formula	space group	system	method	remark	result	experiment
PX-phase PbTiO3	-	-	PBEsol	-	hole mass (harmonic mean over directions) 1.221 m_e	-
monoclinic Na2CaSnO4	#12	-0.8% equibiaxial strain in (010)	PBEsol	-	longest distance from O to its first shell of neighbours 2.582 Å; strain normal to the (010) plane 0.335 %	-
rhombohedral Mg2HfGeO6	#146	-	MACE-MPA-0 (machine-learned potential)	without LO-TO splitting	top optical phonon 666 cm⁻¹	-
tetragonal KCuVN2	#115	-1% equibiaxial strain in (001)	PBEsol	-	lattice constant a 3.456 Å; lattice constant c 6.172 Å; density 4.091 g/cm³; mean distance to the nearest neighbour 2.125 Å; shortest distance from N to its first shell of neighbours 1.969 Å; longest distance from N to its first shell of neighbours 1.969 Å	-
monoclinic Cd3ZnS2Se2	#6	-1.2% equibiaxial strain in (001)	PBEsol	-	lattice constant a 7.070 Å; lattice constant b 4.079 Å; lattice constant c 7.238 Å; density 5.263 g/cm³; mean distance to the nearest neighbour 2.445 Å; shortest distance from S to its first shell of neighbours 2.325 Å	-
hexagonal TaGe	#194	-	r2SCAN	-	lowest optical phonon at the zone centre (negative if imaginary) 102.5 cm⁻¹	-
tetragonal Ni2AlFe	#123	+3% [001] uniaxial strain	revPBE	-	density of states within about 0.2 eV of the Fermi level 0.732 states/eV per atom; mean Fermi velocity 3.316 10⁵ m/s; spin polarisation near the Fermi level -50.42 %; largest spin moment on one atom 2.795 μB	-
orthorhombic SnSi2C3	#44	-	PBE	-	energy of formation 0.58 eV per atom	-
trigonal SbI3	-	8 GPa	LDA	-	computed smallest direct gap 1.643 eV	SbI3 (R-3) at ambient pressure: band gap 2.3 eV
orthorhombic ScB7N8	#44	-	PBE+D3(BJ)	-	volume 9.6 Å³ per atom	-
rhombohedral LiErSe2	#166	+2.4% biaxial strain parallel to (0001), zero out-of-plane strain	PBE	-	net moment 0.72 μB per atom	-
hexagonal W5MoN6	#187	+1.5% equibiaxial strain in (0001)	r2SCAN	-	volume 10.4 Å³ per atom	-
trigonal CrNbHfN3	#156	-	PBEsol	not the ground state	net moment 0.00 μB per atom	-
cubic NiIr	#227	-	PBE	doubtful	energy relative to the P4/mmm order -5.325 meV/atom	-
trigonal ordered ZnS0.75Se0.25	#156	-	MACE-MPA-0 (machine-learned potential)	-	volume 21.1 Å³ per atom	-
CsCl-type YRh	-	2 GPa	PBE	-	lattice constant a 3.413 Å; density 8.008 g/cm³; mean distance to the nearest neighbour 2.956 Å; shortest distance from Y to its first shell of neighbours 2.956 Å; longest distance from Y to its first shell of neighbours 2.956 Å; change in volume -1.783 %	YRh (CsCl type, Pm-3m) at ambient pressure: a = 3.41 Å (298 K)